Simulation summary

## (111)-oriented Si surface capped with H atoms, reaction Cl(g) + H* → HCl(g) (abstraction by a radical) at a surface Si atom, computational cell spanning 1.15 nm^2
HSE06-D3(BJ)//r2SCAN+rVV10 with a CCSD(T) cluster correction results
remark: not checked against measurements; other bonds change too
reaction energy (from the separated reactants to the separated products): -0.96 eV
reaction energy (from the separated reactants to the adsorbed products, before desorption): -1.09 eV
desorption energy of the gaseous product: 0.13 eV

## reaction Si2H6* → 2 SiH3* on Co/Si-terminated CoSi(100) precovered with 1.9 (EtCp) per nm², periodic surface cell of 1.56 square nanometres
optB88-vdW//rev-vdW-DF2 results
remark: not checked against measurements; it may split as it lands
reaction energy (each species adsorbed separately): -0.21 eV